Simulation summary

Formula, System, Functional, Remark, Stable charge state throughout the Si band gap [e]
near-interfacial oxygen vacancy in the SiO2/Si(110) system, "a-SiO2 side, 0.9 Å from interface 2, site with 2 Si nearest neighbors", HSE, one site in one model; shallow levels aren't counted, 0.00